DFT results

compound; space group; theory; calculated band gap [eV]
InGeS₃; P3̄1m, No. 162; DD-r²SCANH with spin-orbit coupling; 2.27
CsCrV₂O₇; P2/c, No. 13; DFT-HSE06; 3.07